Compound & Symmetry & System & Theory & Calculated E_gap [eV] \\
\hline
FeSn2 & Fddd & spins alternating (001) planes & HSE06 & 0.00 \\
cubic PbSrInSbO₆ & F4̄3m, #216 & - & HLE17 & 1.78 \\